First-principles data

Compound & Space group & Method & Remark & E$_{form}$ [eV per atom] \\
\hline
ScPt$_{2}$In & P4/mmm, #123 & PBEsol+SOC & - & -0.8 \\
ZrCoZn & Imma, #74 & r2SCAN & - & -0.2 \\
CGe2 & I41/amd & PET-MAD-S 1.6 (machine-learned potential) & - & 0.6 \\
SrZn2 & P6/mmm & HSE06 & - & -0.2 \\
Ru2Cu & I4/mmm & HSE06 & - & 0.2 \\
CdSiCl$_{6}$ & R$\bar{3}$, #148 & r2SCAN & - & -1.2 \\
Ba$_{4}$Pt & Pm$\bar{3}$m, #221 & PBEsol & - & -0.4 \\
MnRh & Pm$\bar{3}$m, #221 & RPA@PBEsol & doubtful: it includes the strain energy of another functional's geometry & -0.3 \\